According to DFT-r2SCAN, Mg5S3SeTe in Imm2 (remark: without LO-TO splitting) has a top zone-centre optical mode of 381 1/cm.